Simulation summary

At the PET-OMat-S (machine-learned potential) level, Mo3Cd in Pm-3n shows an elastic modulus C11 of 264.5 GPa, an elastic modulus C12 of 151.5 GPa and an elastic modulus C44 of -5.84 GPa.
According to r2SCAN+rVV10, barium monoxide in P63mc (remark: doubtful: the cell is unstable against strain in DFT) has an elastic modulus C11 of 71.59 GPa, an elastic modulus C12 of 79.94 GPa, an elastic modulus C13 of 24.54 GPa, an elastic modulus C33 of 68.69 GPa and an elastic modulus C44 of 20.72 GPa.
At the PET-OMat-S (machine-learned potential) level, PtAu2AgIn2 intermetallic in R3m shows an elastic modulus C11 of 80.54 GPa, an elastic modulus C12 of 81.27 GPa, an elastic modulus C13 of 78.17 GPa, an elastic modulus C33 of 101.2 GPa and an elastic modulus C44 of 28.75 GPa.
According to r2SCAN, RbMgAs (rubidium magnesium arsenide) in P4/nmm (lattice parameters set to RbMgSb values) has an elastic modulus C11 of 38.33 GPa, an elastic modulus C12 of -0.28 GPa, an elastic modulus C13 of 0.55 GPa, an elastic modulus C33 of -3.03 GPa and an elastic modulus C44 of 9.52 GPa.
According to r2SCAN, KGaTe2 (potassium gallium telluride) in I-42d (remark: doubtful: the cell is unstable against strain in DFT) has an elastic modulus C11 of 47.81 GPa, an elastic modulus C12 of 19.04 GPa, an elastic modulus C13 of 15.08 GPa, an elastic modulus C33 of 17.64 GPa and an elastic modulus C44 of 10.69 GPa.
According to PET-OMat-S (machine-learned potential), RbIn2TiCl6 (rubidium indium titanium chloride) in R3 has an elastic modulus C11 of 19.26 GPa, an elastic modulus C12 of 18.16 GPa, an elastic modulus C13 of 10.50 GPa, an elastic modulus C33 of 10.80 GPa and an elastic modulus C44 of 3.50 GPa.
According to PBEsol, potassium hexafluorobromate in R-3m (remark: doubtful: the cell is unstable against strain in DFT) has an elastic modulus C11 of 26.22 GPa, an elastic modulus C12 of 11.87 GPa, an elastic modulus C13 of 5.69 GPa, an elastic modulus C33 of 31.27 GPa and an elastic modulus C44 of -9.40 GPa.
According to MACE-MPA-0 (machine-learned potential), Ta6GaAl in P-6m2 has an elastic modulus C11 of -139.5 GPa, an elastic modulus C12 of 581.8 GPa, an elastic modulus C13 of 128.5 GPa, an elastic modulus C33 of 307.4 GPa and an elastic modulus C44 of 22.00 GPa.
According to PET-OMat-S (machine-learned potential), Ga3AlBN5 in R3m (remark: doubtful: the cell is unstable against strain in DFT) has an elastic modulus C11 of 219.7 GPa, an elastic modulus C12 of 236.7 GPa, an elastic modulus C13 of 86.01 GPa, an elastic modulus C33 of 461.1 GPa and an elastic modulus C44 of 91.31 GPa.
According to HISS, Ca3Ag2Ga intermetallic in P4/mmm (remark: doubtful) has an elastic modulus C11 of 54.08 GPa, an elastic modulus C12 of 21.96 GPa and an elastic modulus C33 of 52.13 GPa.
According to SevenNet-l3i5+D3(BJ) (machine-learned potential), TiS2O6 in P-3m1 has an elastic modulus C11 of 142.8 GPa, an elastic modulus C12 of 60.36 GPa, an elastic modulus C13 of 3.06 GPa, an elastic modulus C33 of 18.20 GPa and an elastic modulus C44 of -5.11 GPa.
At the GFN1-xTB (tight binding) level, SbB4N5 in I-4 (on the lattice of AlB4N5) shows an elastic modulus C11 of 330.0 GPa, an elastic modulus C12 of 475.8 GPa, an elastic modulus C13 of 300.3 GPa, an elastic modulus C33 of 589.8 GPa and an elastic modulus C44 of 149.1 GPa.
According to PBEsol, TaGaF3 (tantalum gallium fluoride) in Pm-3m (remark: doubtful: the cell is unstable against strain in DFT) has an elastic modulus C11 of 185.6 GPa, an elastic modulus C12 of 66.71 GPa and an elastic modulus C44 of -38.54 GPa.
According to MACE-MPA-0 (machine-learned potential), HgPbTe2 (mercury lead telluride) in P-4m2 has an elastic modulus C11 of 36.82 GPa, an elastic modulus C12 of 24.77 GPa, an elastic modulus C13 of 29.43 GPa, an elastic modulus C33 of 38.79 GPa and an elastic modulus C44 of -8.41 GPa.
At the r2SCAN level, CeV2 intermetallic in P6/mmm (lattice parameters set to LuV2 values) (remark: doubtful: the cells may be in different spin or electronic states, so their differences needn't come from the stated change) shows an elastic modulus C11 of 33.07 GPa, an elastic modulus C12 of 180.3 GPa, an elastic modulus C13 of 139.7 GPa, an elastic modulus C33 of 4.88 GPa and an elastic modulus C44 of -33.91 GPa.
According to PBEsol, CaPt3Si2 (calcium platinum silicide) in P6/mmm (remark: doubtful: two programs disagree under PBEsol) has an elastic modulus C11 of 221.2 GPa and an elastic modulus C33 of 356.3 GPa.
According to PET-OMat-S (machine-learned potential), Mg2Hf2Nb intermetallic in I4/mmm (remark: doubtful: it relaxed to a cell whose proportions differ from the given one's by over 8%) has an elastic modulus C11 of 113.1 GPa, an elastic modulus C12 of 26.42 GPa, an elastic modulus C13 of 57.07 GPa, an elastic modulus C33 of 80.67 GPa and an elastic modulus C44 of 50.12 GPa.
At the MACE-MPA-0 (machine-learned potential) level, Au3Si (gold silicide) in Pm-3m shows an elastic modulus C11 of 116.1 GPa, an elastic modulus C12 of 113.2 GPa and an elastic modulus C44 of -9.92 GPa.
At the PET-OMAD-S (machine-learned potential) level, BeTiIrGa intermetallic in F-43m shows an elastic modulus C11 of 177.4 GPa, an elastic modulus C12 of 184.1 GPa and an elastic modulus C44 of 86.83 GPa.
At the r2SCAN level, MnPt2Ga intermetallic in Fm-3m (remark: doubtful: the cell is unstable against strain in DFT) shows an elastic modulus C11 of 140.1 GPa, an elastic modulus C12 of 212.5 GPa and an elastic modulus C44 of 72.21 GPa.
At the PBEsol level, vanadium disulfide in P42/mnm (remark: doubtful: the cell is unstable against strain in DFT) shows an elastic modulus C11 of 84.28 GPa, an elastic modulus C12 of 197.2 GPa, an elastic modulus C13 of 65.04 GPa, an elastic modulus C33 of 187.1 GPa and an elastic modulus C44 of 73.93 GPa.
At the SevenNet-0 (machine-learned potential) level, Re8Ge (rhenium germanide) in I4/mmm shows an elastic modulus C11 of 317.8 GPa, an elastic modulus C12 of 354.1 GPa, an elastic modulus C13 of 293.4 GPa, an elastic modulus C33 of 323.9 GPa and an elastic modulus C44 of -9.60 GPa.
At the SevenNet-l3i5 (machine-learned potential) level, NbAlCo in P63/mmc shows an elastic modulus C11 of 235.0 GPa, an elastic modulus C12 of 291.5 GPa, an elastic modulus C13 of 133.1 GPa, an elastic modulus C33 of 294.9 GPa and an elastic modulus C44 of 38.25 GPa.
At the SevenNet-l3i5 (machine-learned potential) level, PbMg7S6Se2 in P3m1 shows an elastic modulus C11 of 70.84 GPa, an elastic modulus C12 of 39.02 GPa, an elastic modulus C13 of 33.87 GPa, an elastic modulus C33 of 85.38 GPa and an elastic modulus C44 of -2.71 GPa.